1. amorphous SiO2 with 4.1 OH per nm², carrying the product of O-H* + CoCp2 → O-Co(C5H5)* + CpH, H2 adsorbed, 1.45 nm² cell: rev-vdW-DF2//r²SCAN+rVV10 (remark: not checked against measurements; one patch of a glass that a learned potential made; the precursor's own reaction is doubtful; the slab has a lower form) molecular adsorption energy, E(surface + molecule) − E(surface) − E(molecule) -0.88 eV
2. amorphous HfO2 with 6.7 OH/nm², tris(cyclopentadienyl)lanthanum adsorbed, A = 1.19 nm² per cell: ωB97M-V//r²SCAN+rVV10 (remark: not checked against measurements; one patch of a glass that a learned potential made) molecular adsorption energy, E(surface + molecule) − E(surface) − E(molecule) -1.75 eV